First-principles data

r²SCAN run on Er-doped rocksalt AlN with 8.33% of the cation sites substituted, unstressed, disorder represented by a single Al44Er4N48 quasirandom cell (remark: the same calculation in HSE06 missed its lab check; 4f levels left out) finished: calculated bandgap (counting any defect levels) = 3.46 eV
HSE06 on r²SCAN+rVV10 geometries run on the 180° domain wall on (100) in polar orthorhombic (Pca21) ZrO2, with the tetragonal pattern reversed and the polar layers in register (remark: not checked against measurements) finished: calculated bandgap (of a single domain, on the supercell's k-mesh) = 5.52 eV, calculated bandgap (with the walls, on the supercell's k-mesh) = 5.55 eV, upward shift of the valence band top from its single-domain position = -0.04 eV, ΔEc relative to a single domain = -0.01 eV